Computed values

We ran r2SCAN+D4 on Ga3Al2As5 (R3m) and found that its mean electron mass is 0.09 electron masses.

When Zn2Ge2AsP3 (C2) is calculated with SCAN, the mean electron mass is 0.23 electron masses.

When Ba2ScTaO6 (P4/mmm) is calculated with DFT (PBE) (remark: doubtful), the mean electron mass is 0.45 electron masses.

When rhombohedral LaFeO$_{3}$ (biaxially strained by -3% in the (0001) plane) is calculated with DFT (PBE), the mean electron mass is 1.25 electron masses.

When monoclinic In$_{2}$Al$_{2}$S$_{5}$O (C2) (+1% uniaxial strain parallel to [100]) is calculated with DFT (PBE), the mean electron mass is 0.14 electron masses.

We ran DFT (PBE) on NaLiNb2O6 (R3) (-2% biaxial strain in the (0001) plane) and found that its mean electron mass is 1.25 electron masses.

When W3MoO12 (Pmm2) (+2.4% uniaxial strain along [010]) is calculated with DFT (PBE) (remark: doubtful), the mean electron mass is 0.24 electron masses.

We ran DFT (PBEsol) on tetragonal ordered PbTi$_{0.5}$Hf$_{0.5}$O$_{3}$ (P4mm) (remark: doubtful) and found that its mean electron mass is 0.80 electron masses.

We ran DFT (r2SCAN) on tetragonal ZrSi$_{4}$GeN$_{8}$ (I$\bar{4}$) (+1.6% biaxial strain parallel to (001), zero out-of-plane strain) and found that its mean electron mass is 0.45 electron masses.

We ran DFT (r2SCAN) on trigonal B$_{2}$NP (P3m1) and found that its mean electron mass is 0.41 electron masses.

When orthorhombic HfSn$_{3}$O$_{8}$ (Pmmm) is calculated with DFT (PBEsol), the mean electron mass is 0.19 electron masses.

We ran DFT (r2SCAN) on tetragonal ordered Hf$_{0.75}$Zr$_{0.25}$O$_{2}$ (P$\bar{4}$2m) (-1% uniaxial strain parallel to [001]) and found that its mean electron mass is 0.91 electron masses.

We ran r2SCAN+D3(BJ) on tetragonal ordered Ga$_{0.5}$Al$_{0.5}$P (P$\bar{4}$m2) (-2.4% biaxial strain parallel to (100), zero out-of-plane strain) and found that its mean electron mass is 0.39 electron masses.

When LiTlF4 (R-3m) is calculated with DFT (r2SCAN), the mean electron mass is 0.65 electron masses.

When rhombohedral Ca$_{2}$OTe (R$\bar{3}$m) is calculated with DFT (LDA) (remark: doubtful), the mean electron mass is 0.28 electron masses.

When trigonal ordered Cd$_{0.5}$Zn$_{0.5}$S (P3m1) (+2% uniaxial strain parallel to [11$\bar{2}$0]) is calculated with PW91, the mean electron mass is 0.14 electron masses.

When orthorhombic MgZnSnO$_{4}$ (Imma) is calculated with DFT (PBEsol), the mean electron mass is 0.28 electron masses.

When delafossite AgTaN$_{2}$ (R$\bar{3}$m) (biaxially strained by +2% in the (0001) plane) is calculated with DFT (r2SCAN), the mean electron mass is 0.40 electron masses.

When orthorhombic ordered Ta$_{0.5}$Nb$_{0.5}$N (Imm2) is calculated with DFT (PBEsol), the mean electron mass is 0.45 electron masses.

We ran vdW-DF-cx on orthorhombic ordered In$_{0.2}$Ga$_{0.4}$Al$_{0.4}$P (Imm2) (-3.6% biaxial strain parallel to (010), zero out-of-plane strain) and found that its mean electron mass is 0.36 electron masses.

We ran DFT (PBE) on trigonal LaScO$_{3}$ (P3m1) and found that its mean electron mass is 0.98 electron masses.

We ran DFT (r2SCAN) on monoclinic NbOBr$_{3}$ (C2/m) and found that its mean electron mass is 2.07 electron masses.

When monoclinic SiSe$_{2}$ (C2) is calculated with DFT (r2SCAN), the mean electron mass is 0.51 electron masses.

We ran DFT (PBE) on orthorhombic Ta$_{3}$VO$_{10}$ (Pmm2) and found that its mean electron mass is 1.05 electron masses.